Simulation summary

formula & space group & case & method & remark & result \\
\hline
CaCo2SiGe & I4mm & - & HSE & - & DOS near EF (about ±0.4 eV) 0.230 states/eV per atom; arithmetic mean of the Voigt and Reuss shear moduli 85.87 GPa; polycrystalline Young's modulus (Hill) 205.3 GPa; elastic modulus C11 254.3 GPa; elastic modulus C12 53.56 GPa; elastic modulus C13 62.29 GPa \\
Ca3RhGa3Ge2 & P-62m & neutral germanium-on-gallium antisite (GeGa), simulation box of 27 atoms & HSE & - & DOS near EF (about ±0.4 eV) 0.353 states/eV per atom \\
Y3Fe8Ni & R-3m & neutral yttrium vacancy (VY) (20-fold site), simulation box of 36 atoms & r2SCAN+rVV10 & - & DOS near EF (about ±0.4 eV) 0.682 states/eV per atom; spin polarisation near the Fermi level -50.34 %; total spin moment ms of the cell 58.33 μB; maximum local spin moment 2.926 μB \\
Hf3ZrC2S2 & P3m1 & neutral sulfur-on-carbon antisite (SC) (next to 3 Hf and 3 Zr), simulation box of 32 atoms & r2SCAN-L & - & DOS near EF (about ±0.4 eV) 0.286 states/eV per atom \\
Sn4Bi2P & R-3m & neutral tin vacancy (VSn) (3-fold site), simulation box of 28 atoms & vdW-DF-C09 & - & DOS near EF (about ±0.4 eV) 0.487 states/eV per atom \\
ScZrN2 & R-3m & oxygen substitutional on nitrogen (ON), 1 out of 14 & vdW-DF3-opt1 & - & DOS near EF (about ±0.4 eV) 0.249 states/eV per atom \\
Ti5VN3 & Cmmm & - & DFT-LDA & - & DOS near EF (about ±0.4 eV) 0.567 states/eV per atom \\
SrAg3Se3 & R-3 & neutral boron interstitial (B_i), simulation box of 28 atoms & r2SCAN+SOC & - & DOS near EF (about ±0.4 eV) 0.303 states/eV per atom \\
Ti3Hf2C2N3 & C2 & oxygen substitutional on carbon (OC) (next to 2 Hf and 4 Ti), 1 out of 10 & HSE & - & DOS near EF (about ±0.4 eV) 0.285 states/eV per atom \\
LaNiSb & P63/mmc & lead substitutional on antimony (PbSb), 1 out of 8 & mBEEF & - & DOS near EF (about ±0.4 eV) 0.526 states/eV per atom \\
La2Zn2In3 & P21/m & - & r2SCAN+SOC & - & DOS near EF (about ±0.4 eV) 0.410 states/eV per atom \\
Sr2Zn4AlGe3 & P-4m2 & neutral zinc vacancy (VZn) (site 3 of 3), simulation box of 30 atoms & GGA-PBEsol & doubtful & DOS near EF (about ±0.4 eV) 0.271 states/eV per atom \\
Ni2SnAs & Pmmn & cadmium substitutional on tin (CdSn), 1 out of 8 & GGA-PBEsol & - & DOS near EF (about ±0.4 eV) 0.523 states/eV per atom \\
HfCoSi & Pnma & W substituting for Hf, 25% W & GGA-PBEsol & - & DOS near EF (about ±0.4 eV) 0.608 states/eV per atom \\
Zr5Si3N & P63/mcm & - & GGA-PBEsol & - & DOS near EF (about ±0.4 eV) 0.441 states/eV per atom \\
Zr3MoRh2 & P-3m1 & - & r²SCAN & - & DOS near EF (about ±0.4 eV) 0.531 states/eV per atom \\